Calculated properties

| Crystal | Space group | Case | Theory | Remark | Result |
|---|---|---|---|---|---|
| gaseous Fe(C4H6)(CO) | - | name: (butadiene)(carbonyl)iron | B2GP-PLYP-D3(BJ)//ωB97X-D3(BJ) | not checked against measurements; spin-contaminated | vertical ionisation energy (VIE) 7.39 eV; EA (vertical) -0.23 eV; VDE of the anion 1.58 eV |
| SeBr + O⁻ channel of DEA to gaseous SeOBr | - | - | ωB97M-V//ωB97X-D3(BJ) | not checked against measurements | thermochemical reaction threshold ΔE(0 K) 2.27 eV |
| bare Mo(110) versus amorphous HfO2 with 6.7 OH per nm² | - | initial uptake of MoCl5 after the inhibitor (dimethylamino)trimethylsilane (100 Pa; a full layer wherever it stays), precursor at 10 Pa | transition-state theory on rev-vdW-DF2//r²SCAN+rVV10 (no better than guessing on published processes) | this method missed its lab check on sticking probabilities; first steps on ideal surfaces, not a film's selectivity; one patch of a glass that a learned potential made; this approach missed its lab check on selectivity; uptake on Mo(110) may be too high | lg of the substrate-to-substrate uptake rate ratio, Mo(110) divided by HfO2, T = 250 °C 7.5 |
| In4Ni2Lu5 | Pbam, #55 | at the r2SCAN equilibrium geometry, lattice constants ordered c < a < b | LAK + Boltzmann transport with a constant mean free path | the same calculation in r2SCAN missed its lab check; so anisotropic that a polycrystal's value can lie far from the mean | effective carrier density derived from the magnitude of the averaged Hall coefficient at 295 K 1.41 ×10²² cm⁻³; Hall mobility per nm of mean free path at 295 K 2.13 cm2/V·s |
| acidic hydrolysis of [B(OH)F2-F]⁻ at the B-F bond by H3O⁺(aq) | - | dissociative reaction path, 1 M etchant, 3 added explicit waters | r²SCAN-D4/SMD//B3LYP-D4 | this method missed its lab check; no saddle was found, so a constrained structure stands in for it | free energy of the second transition state (formation of the B–O bond) relative to the isolated reactants at 25 °C 65.7 kJ mol⁻¹ |
| gas-phase bond fission of CH2Cl2 yielding CHCl2 + H | - | - | r²SCAN-D4//ωB97X-D3(BJ) | not checked against measurements | D_0 3.80 eV |
| amorphous GaZnO_x (Ga/Zn = 2/1) | - | Ga atom (bonded to 4 O; 3.78 Å from the defect) at interstitial H (charge -1; as a hydroxyl; nearest metals Ga at 2.5 Å, Ga at 2.5 Å, Zn at 2.9 Å, Ga at 3.0 Å and Ga at 3.2 Å) | r²SCAN | not checked against measurements; a learned potential made the glass; metals trap two of the electrons, and in HSE06 such forms are almost never as stable as charge +1; includes a lasting rearrangement of the glass; without the cell's charged background, about 0.2 eV higher per unit of positive charge; with the core hole its sign may differ | initial-state Ga 1s core-level shift (CLS) from the mean Ga binding energy in the defect-free film 0.45 eV; change in the atom's initial-state Ga 1s binding energy on introducing the defect -0.20 eV |
| alpha-quartz germania | P3121, #152 | substitutional La on the Ge site (La_{Ge}) | DD-RSH-CAM | this charge state isn't settled | shortest La–O separation, defect charge +3 2.14 Å; La displacement from the ideal lattice site, charge state +3 2.05 Å; shortest La–O separation, defect charge +2 2.17 Å; La displacement from the ideal lattice site, charge state +2 1.56 Å; shortest La–O separation, defect charge 0 2.16 Å; La displacement from the ideal lattice site, charge state 0 0.29 Å |
| bare Cu(111) surface | - | reaction Ru(EtCp)2 → C14H17Ru* + H* (by C-H scission; Ru(EtCp)2 = bis(ethylcyclopentadienyl)ruthenium) at a full inhibitor layer of 1,3-dimethylimidazol-2-ylidene (bound by IMe → C5H7N2* + ½ H2; 3.4 per nm²), lateral cell area: 1.48 nm² | rev-vdW-DF2//r²SCAN+rVV10 | not checked against measurements; the inhibitors move aside, over an unknown barrier | reaction energy with the products still adsorbed, referenced to the separated reactants 1.63 eV |
| Ce-doped polar orthorhombic Hf0.25Zr0.75O2 (Pca2₁) with Ce on 3.12% of cation sites | - | zero stress, single Zr24Hf7CeO64 SQS, single domain, axis 1 ∥ long axis, axis 3 ∥ P (fluorite reference) | r²SCAN+rVV10 | not checked against measurements | C44 89 GPa; C55 90 GPa; C66 127 GPa |
| aqueous cleavage of the Si-O bond of Si(OSiH3)2(SiH3)-OSiH3 (a cluster model of silicon's native oxide) by F⁻ | - | associative pathway, 3 additional explicit waters, etchant concentration 1 mol/L | PBE0-D3(BJ)/SMD//B3LYP-D4 | this method missed its lab check; the change with temperature is unreliable | log10(k_Eyring/s⁻¹) per bond at 80 °C with 1 mol/L etchant -0.1 |
| amorphous InGaO_x (In/Ga = 2/1) | - | O atom (neighbours Ga at 1.84 Å (which has 4 O), In at 2.13 Å (5 O), In at 2.23 Å (5 O); 2.42 Å from the defect) at interstitial H (charge -1; as H on metal; nearest metals In at 1.9 Å, In at 2.0 Å, In at 2.4 Å, Ga at 2.7 Å and Ga at 3.2 Å) | LAK ΔSCF on r²SCAN geometries | not checked against measurements; a learned potential made the glass; usually not the lowest form at this charge; without the cell's charged background, about 0.2 eV higher per unit of positive charge | XPS chemical shift ΔEb of the O 1s level relative to its mean in the defect-free film -0.90 eV |
| Σ11 (113) symmetric tilt grain boundary about the [1-10] axis in fluorite CoSi2, with Co substituting for Si | - | areal solute density 2.13 atoms/nm² | PBEsol + Landauer transport | the same calculation in r2SCAN missed its lab check on pure metals' clean boundaries; what a magnetic solute adds depends strongly on the functional; the functionals differ on the solute's moment; may not be converged; its magnetic state is unsure | solute contribution to the specific grain boundary resistance -0.37 fΩ m²; area-specific resistance 1.50 fΩ m²; R̄ 54.8 %; G/A (Landauer) 0.3660 ×10¹⁵ S/m² |
| the reaction Ta(CH3)3Cl2* → Ta(CH2)(CH3)2Cl2* + H* on N-terminated ε-TaN(10-11) | - | - | RPBE//rev-vdW-DF2 | it probably has a faster way to split | intrinsic activation energy of the surface step, from the adsorbed reactant 0.41 eV; transition-state energy relative to the gas-phase reactant -1.13 eV |
| dissociative ionization of gas-phase CI4 by electron impact to give CI3⁺ + I + 2e⁻ | - | - | B2GP-PLYP-D3(BJ)//ωB97X-D3(BJ) | this method's mean absolute error is over its lab check's limit | thermochemical reaction threshold ΔE(0 K) 9.01 eV |
| gaseous ZrCpMe2⁺ | - | singlet, cation of: (cyclopentadienyl)dimethylzirconium | ωB97X-D3(BJ) | - | distance from the Zr centre to the nearest ligand C atom 2.160 Å; longest Zr–C distance from the central atom to a ligand 2.461 Å; C–Zr–C valence angle 103 °; angle at Zr between C and the center of the Cp ring 110 ° |
| gas-phase reaction GeF3(OH) → GeF2(OH) + F | - | - | PBE0-D3(BJ) | - | bond dissociation energy at 298 K (as an enthalpy) 504.1 kJ mol⁻¹; ΔS_rxn at 298 K and 1 bar 146 J/(mol K) |
| Σ3 (111)[1-10] symmetric tilt CSL boundary in CsCl-type RuAl with Ru substituted by S | - | most stable site, solute coverage of 1 atom per 0.62 nm² | r²SCAN | - | distance from the S solute to the nearest Ru atom 2.27 Å; distance from the S solute to the nearest Al atom 2.52 Å; QTAIM charge of the S solute -1.22 e; atomic volume of the S solute (Voronoi) 13.8 Å^3 |
| Si2N2O (disilicon dinitride oxide) | Cmc21, #36 | Si vacancy (V_{Si}), spin-polarized, total moment 1 μB at charge state +1 and 0 μB at charge state 0 | HISS | such barriers missed their lab check, and real ones can be far lower | classical hole capture barrier at charge 0 from the configuration coordinate diagram 0.09 eV; Marcus barrier for valence-band hole capture by the 0 charge state 0.06 eV |
| gas-phase reaction BH3(NMe3) → BH3 + NMe3 | - | - | a collision-limit estimate on r²SCAN-D4//PBE0-D3(BJ) | not checked against measurements | common logarithm of an upper bound on the high-pressure-limit rate constant in s⁻¹ at 200 °C 0.9; common logarithm of an upper bound on the high-pressure-limit rate constant in s⁻¹ at 300 °C 3.9; common logarithm of an upper bound on the high-pressure-limit rate constant in s⁻¹ at 400 °C 6.0 |
| silanol-terminated SiO2 (α-cristobalite, (101) face) with 4.9 single ≡Si–OH sites per nm² | - | Ga atom (in C2H6GaO3; bonded to 2 C, and to 2 O of the surface) of the adsorbed product of the step O-GaMe2* + O3 → O-GaMe(CH2-OOOH)* (earlier: GaMe3 binds at O-H and loses Me as CH4), coverage 0.61 × 10¹⁴ cm⁻² | PBEsol ΔSCF on r²SCAN+rVV10 geometries | its lab check passed, but had no case like this; its calibration, in a metal, may not carry over; the product may have lower forms | Ga 2p3/2 binding energy (referenced to the vacuum level of the adsorbate-free surface, calibrated to one measured line) 1123.16 eV |
| wurtzite ZnO | P63mc | vacancy of O next to a vacancy of Zn, charge +2, spin 1, about Cs symmetry, nucleus: O with 4 Zn at 1.95 to 1.98 Å, 3.04 Å from the atom with the most spin, mean of 2 alike, the higher in isotropic coupling's size of 2 such | DD-PBE0 on HSE06 geometries | - | Fermi contact hyperfine coupling a_iso of ¹⁷O -1.72 MHz; ¹⁷O anisotropic hfi parameter (A∥ − a)/2 -3.02 MHz; oxygen-17 quadrupole coupling constant (QCC) -0.64 MHz; Voronoi spin population of the atom 0.032 electrons |
| gas-phase electron-impact dissociative ionization ReBr3 + e⁻ → Br⁺ + ReBr2 + 2e⁻ | - | - | PBE0-D3(BJ)//ωB97X-D3(BJ) | not checked against measurements | thermochemical reaction threshold ΔE(0 K) 14.54 eV |
| half-Heusler MgPdSb | F-43m | r2SCAN structure | HSE06 + Boltzmann transport with a constant relaxation time | the same calculation in r2SCAN missed its lab check on Hall coefficients for a constant mean free path | ordinary RH at 295 K (low-field limit, negative if electron-like) 1.70 ×10⁻¹⁰ m³/C |